ωB97M-V//ωB97X-D3(BJ) gives the gas-phase oxidative addition TaHCp2 + Si2H6 → TaH(SiH3)2Cp2 (remark: this method missed its lab check on transition metals' reaction enthalpies; strong spin-orbit coupling is left out) a H(products) − H(reactants) at 298 K of -177.9 kJ/mol, a free enthalpy of reaction Δ$_{r}$G at 100 °C and 1 bar of -102.0 kJ/mol, a free enthalpy of reaction Δ$_{r}$G at 200 °C and 1 bar of -81.6 kJ/mol, a free enthalpy of reaction Δ$_{r}$G at 300 °C and 1 bar of -61.3 kJ/mol and a free enthalpy of reaction Δ$_{r}$G at 400 °C and 1 bar of -41.1 kJ/mol.
DFT-PBEsol predicts that a single H adatom on the Al(110) surface (remark: the same calculation in r2SCAN+rVV10 missed its lab check on barriers) has an activation energy for adatom hopping along the easiest direction of 0.212 eV and a second-lowest directional hopping barrier for surface diffusion of 0.289 eV.
PBEsol (partly with r²SCAN force constants) + T-matrix and Boltzmann transport gives iodine on a lattice site in α-Ge (charge +1, no free-carrier scattering, 1e20 defects/cm³) (remark: the same calculation in r2SCAN missed its lab check on dopants that give free carriers; rough, as its electronic state depends on the k-points; the host's gap nearly or wholly closes in this functional; the force constants are rough) a relative decrease in lattice thermal conductivity κ$_{L}$ at 300 K of 55 % and an additional thermal resistivity at 300 K of 24 m K/kW.
G0W0@ωB97X-D3(BJ)//ωB97X-D3(BJ) predicts that gaseous AlCl3(C2H4) (name: trichloro(ethylene)aluminium) (remark: not checked against measurements) has an IE of occupied level 8, numbered from the top with degenerate levels merged of 16.5 eV, an IE of occupied level 9, numbered from the top with degenerate levels merged of 18.0 eV, an IE of occupied level 10, numbered from the top with degenerate levels merged of 21.2 eV, an IE of occupied level 11, numbered from the top with degenerate levels merged of 24.7 eV, an IE of occupied level 12, numbered from the top with degenerate levels merged of 25.2 eV and an IE of occupied level 13, numbered from the top with degenerate levels merged of 26.4 eV.
LAK ΔSCF on r²SCAN geometries gives a Ga atom (neighbours O at 1.90, 1.93 and 1.99 Å; H at 1.51 Å; nearest metal Ga at 2.94 Å; 1.51 Å from the defect) at an O vacancy holding one H (charge +1; as H on metal; the missing O was bonded to 3 Ga; nearest metals Ga at 1.6 Å, Ga at 2.8 Å, Ga at 3.0 Å, Ga at 3.1 Å and Ga at 3.3 Å) in non-crystalline Ga$_{2}$O$_{3}$ (remark: not checked against measurements; a learned potential made the glass; without the cell's charged background, about 0.2 eV higher per unit of positive charge) a ΔBE(Ga 2p) relative to the Ga mean in the defect-free film of 0.40 eV.
PBEsol (partly with r²SCAN force constants) + T-matrix gives interstitial B in wurtzite BeO [P63mc] (charge +3) (remark: not checked against measurements; the defect's scattering is probably a little low; a charged defect's resonance can depend on the cell's size) a lowest phonon scattering resonance frequency (sharp or broad) from phase-shift analysis of 5.6 THz.
PBEsol on HSE06 geometries gives a strontium–niobium defect pair (Sr$_{\mathrm{Hf}}$–Nb$_{\mathrm{Hf}}$) in monoclinic HfO$_{2}$ (charge -2, spin 1/2, about C1 symmetry, nucleus: Sr with 7 O at 2.29 to 2.47 Å, part of the defect, 3.31 Å from the atom with the most spin) a ⁸⁷Sr quadrupolar coupling constant C$_{Q}$ of 38.5 MHz and a net unpaired spin inside the atomic Voronoi polyhedron of 0.001 electrons.
RPBE//r²SCAN+rVV10 predicts that the reaction AlCl3* + pyridine(g) → AlCl3(py)* (py = pyridine) at a top Al atom (originally bonded to 3 O) on bare α-Al2O3(0001) (1.37 nm² cell) (remark: not checked against measurements; a state may be metastable) has a ΔE$_{uptake}$ of the ligand of 1.70 eV.
PBEsol on HSE06 geometries gives a nitrogen–nitrogen defect pair (N$_{\mathrm{O}}$–N$_{\mathrm{O}}$) in rutile SnO$_{2}$ [P4$_{2}$/mnm, #136] (charge -1, spin 1/2, about Cs symmetry, nucleus: Sn with 1 N at 2.02 Å and 5 O at 2.08 to 2.10 Å, 4.18 Å from the atom with the most spin, mean of 2 alike) a net unpaired spin inside the atomic Voronoi polyhedron of 0.000 electrons.
PBEsol on rescaled r²SCAN geometries predicts that the defect pair of interstitial oxygen and off-center chlorine substituting for aluminum in tetragonal copper dialuminide [No. 140] (θ phase structure, 96-site supercell) (remark: not checked against measurements; the lone Cl has another site of nearly the same energy; may include binding to the vacancy beside Cl; only an order of magnitude, with no vibrational entropy) has a base-10 logarithm of the mass-action constant for pair formation at 100 °C (dilute solution, concentrations per host atom) of 5.7 and a base-10 logarithm of the mass-action constant for pair formation at 400 °C (dilute solution, concentrations per host atom) of 3.4.
ωB97M-V/SMD//B3LYP-D4 with no outer waters gives [CuI$_{2}$(H$_{2}$O)]− in water (distorted trigonal planar, singlet) a HOMO eigenvalue of -8.089 eV, a lowest unoccupied MO energy (orbital may be spatially diffuse) of 0.728 eV, an implicit-solvent free energy of solvation of -217.6 kJ/mol and a magnitude of the dipole moment with the center of mass as origin of 5.81 D.
HISS gives a vacancy–carbon defect pair (V$_{\mathrm{Al}}$–C$_{\mathrm{N}}$) in 2H-AlN (net spin 0 μB at charge +2 and 1 μB at charge +1) (remark: it has rearranged away from the named sites; the same atoms are lower as another defect; one charge is never the lowest (negative U); an unsure charge correction; such barriers missed their lab check, and real ones can be far lower) an activation barrier for capture of an electron at charge +2, Marcus model of 0.88 eV, a classical activation energy for hole capture at charge +1, from the CC diagram of 1.56 eV and a Marcus hole-capture barrier, q = +1 of 0.74 eV.
r²SCAN+rVV10 predicts that Se-for-S substitution in suspended single-layer GeS with puckered (phosphorene-like) structure (remark: depends on the cell's size; the carrier is lower when delocalised; such values missed their lab check) has a charge-state transition level (+1/0) referenced to the VBM of -0.99 eV, a donor ionization energy (+1/0) of 2.97 eV and a defect level ε(+1/0) with respect to the vacuum level of -6.33 eV.
r²SCAN+rVV10//rev-vdW-DF2 predicts that HCO adsorbed on Si-terminated Mo5Si3(110) (remark: the same calculation in rev-vdW-DF2 missed its lab check) has a formation energy (gas-phase references: CH$_{4}$, H$_{2}$O, H$_{2}$) of 1.40 eV.
HISS predicts that interstitial O near the orthorhombic Hf$_{0.5}$Zr$_{0.5}$O$_{2}$(100)/amorphous SiO$_{2}$ interface (4.8 Å into the amorphous SiO2 from interface 1, bonded to 2 Si at charge 0, bonded to 2 Si at charge -2, Fermi level at the VBM of orthorhombic Hf0.5Zr0.5O2, against O2 molecules) (remark: one site in one model; the defect moves or rebonds away from this site; not checked against measurements) has a ΔH$_{f}$ (q = 0) of 1.86 eV.
DFT-r2SCAN predicts that a tin–sulfur defect pair (Sn$_{\mathrm{Si}}$–S$_{\mathrm{O}}$) in alpha-quartz SiO$_{2}$ [P3$_{2}$21, #154] (net spin 0 μB at charge +2 and 1 μB at charge +1, in a metastable form at charge +2) (remark: it has rearranged away from the named sites; one charge is never the lowest (negative U); one charge would lose its carrier to a band; from an extrapolated curve; such values missed their lab check) has an E$_{rel}$ (q = +2, from the q = +1 geometry) of 1.57 eV.
B2GP-PLYP-D3(BJ)//ωB97X-D3(BJ) predicts that the gas-phase dissociative ionization e⁻ + Si(OMe)3(Me-amd) → Si(OMe)3 + Me-amd⁺ (rearranged) + 2 e⁻ (Me-amd: N,N'-dimethylacetamidinato) (remark: not checked against measurements) has a thermodynamic threshold (T = 0 K) of 12.59 eV.
DFT-r2SCAN gives polar orthorhombic ZrO$_{2}$ (space group Pca2_1) with 6.25% of the cations replaced by Al and 3.12% of the anions replaced by H (stress-free, one quasi-random Zr30Al2O62H2 cell, single domain, axis 1 the long one and 3 along the polarization as counted from fluorite) (remark: not checked against measurements) a 33 component of the piezoelectric stress tensor e of -1.79 C/m², a 31 component of the piezoelectric stress tensor e of -1.85 C/m², a 32 component of the piezoelectric stress tensor e of -1.82 C/m², a 15 component of the piezoelectric stress tensor e of -0.29 C/m² and a 24 component of the piezoelectric stress tensor e of 0.77 C/m².
r²SCAN+rVV10 predicts that polar orthorhombic (Pca21) Hf$_{0.5}$Zr$_{0.5}$O$_{2}$ with Pr on 12.5% of the cation sites and compensating vacancies on 3.12% of the O sites (stress-free, one quasi-random Hf14Zr14Pr4O62 cell, single domain, axis 1 the long one and 3 along the polarization as counted from fluorite) (remark: not checked against measurements) has a piezo coefficient d33 of -2.1 pm/V, a piezo coefficient d31 of 0.8 pm/V, a piezo coefficient d32 of -2.9 pm/V, a piezo coefficient d15 of 2.8 pm/V, a piezo coefficient d24 of 9.5 pm/V and a d$_{33}$,f of a substrate-clamped film along the c axis of -2.90 pm/V.
DFT-HSE06 gives oxygen vacancy in amorphous In–W–O (In:W = 14:1) (18 sampled sites that can trap electrons, Fermi level at the conduction band minimum) (remark: a learned potential made the glass; not checked against measurements; single trapped electrons weren't searched, and may be lower in hybrids) a percentage of sites with q = +2 as the lowest-energy charge state of 83 % and a percentage of sites with q = 0 as the lowest-energy charge state of 17 %.
ωB97X-D3(BJ) gives the gas-phase abstraction Ta(CH3)3Cl2 + F → Ta(CH2)(CH3)2Cl2 + HF a reaction entropy change ΔS at 298 K and a pressure of 1 bar of 31.8 J/(mol K) and a ΔZPE_rxn of -10.1 kJ/mol.
r²SCAN molecular dynamics gives one impact of a neutral 15 eV Ar atom on Mo(110)-(2×1)-O, 0.5 ML O in threefold hollow sites (incident along the normal, aimed at a point 0.1 Å from the highest Mo atom, on a line that passes 1.77 Å from O 1.1 Å above the top and 1.78 Å from O 1.1 Å above the top, slab at 0 K, depths below the host's highest atom, negative above it) (remark: one trajectory, not a mean) a slab kinetic energy at 64.5 fs of 3.59 eV, a slab kinetic energy at 77.2 fs of 3.39 eV, a slab kinetic energy at 89.8 fs of 3.68 eV, a slab kinetic energy at 115 fs of 2.40 eV, a slab kinetic energy at 127.5 fs of 2.66 eV and a slab kinetic energy at 167.8 fs of 4.11 eV.
r²SCAN+rVV10 predicts that one O atom on free-standing graphene with a single C vacancy whose 3 rim atoms are replaced by N (where it lands) has a distance from the midplane of the sheet of 1.42 Å, a q$_{Bader}$(O) of -0.44 e, a magnetic moment of O inside the projector-augmented-wave sphere of 0.29 Bohr magnetons, a nearest-neighbour O(guest)–N(sheet) separation of 1.26 Å, a largest shift in position of a sheet atom of 0.89 Å and a total magnetic moment of 1 Bohr magnetons.
r²SCAN+rVV10 predicts that the reaction CH3* + H* → CH4(g) (recombinative desorption) at two bonded surface atoms (Ga-CH3 and N-H) on otherwise clean GaN(10-10), with one Sc atom in the nearest like top site that isn't bonded to the site (1.32 nm² cell) has a Bader net atomic charge on the reacting Ga atom, transition state of 1.64 e, a Bader net atomic charge on the reacting N atom, transition state of -1.62 e, a Bader net atomic charge on the reacting H atom, transition state of 0.35 e and a Bader net atomic charge on the reacting C atom, transition state of -0.44 e.